Calculated properties

- AgNaO7Te2 (Imma): r2SCAN meta-GGA avg. distance from Na to its 2 NNs 2.314 Å